Computed values

When Zr4B4BiS [P-6m2, no. 187] (spin-orbit: if heavy) is calculated with the Boltzmann equation for a metal (r2SCAN, scaled by Ziman's formula, with PBEsol's spin-orbit correction), the phonon-limited resistivity at 77 K by Ziman's formula in r2SCAN, with any correction for spin-orbit coupling is 3.22 μΩ cm.